Q: What does LAK on r2SCAN geometries give for an In atom (bonded to 5 O; 2.89 Å from the defect) at an O vacancy holding two H (charge +2; as one H on metal and a hydroxyl; the missing O was bonded to 2 Ga and 1 Zn; nearest metals Ga at 1.9 Å, Ga at 1.9 Å, Zn at 2.6 Å, In at 3.6 Å and Ga at 3.8 Å) in amorphous InGaZnO4 of low density (5.24 g/cm³) (remark: such values missed their lab check, which had only other elements; a learned potential made the glass; the sign means little, as η is near 1)?
A: The ¹¹⁵In quadrupolar coupling constant C_Q is 282 MHz.